r2SCAN predicts that TaVN2(100) in Imm2 (film thickness 8.5 Å) has a WF of 4.41 eV.
PBEsol gives TiNbO4(100) in Cmmm (film thickness 6.6 Å) a WF of 4.69 eV.